sinoite (disilicon dinitride oxide), S hopping between interstitial positions, path: the lowest for long-range travel along one line, charge 0 | DFT (r2SCAN) (remark: not checked against measurements) | migration barrier: 0.60 eV